[DFT (PBE)] Li4TiO4 (#63): lattice constant a = 7.965 angstrom, b-axis lattice constant = 7.448 angstrom, unit-cell parameter c = 6.172 angstrom, theoretical density = 2.533 g/cc, average nearest-neighbor distance ⟨dNN⟩ = 1.894 angstrom, distance from titanium to the closest atom in its first coordination shell = 1.837 angstrom
[DFT (r2SCAN)] Cd3Hg3Zn2Se8 (#35), under biaxial strain of +1.6% in the (001) plane: E(ε) − E(0) = 2.034 meV atom⁻¹, average in-plane stress (σxx + σyy)/2 (tensile > 0) = 0.735 GPa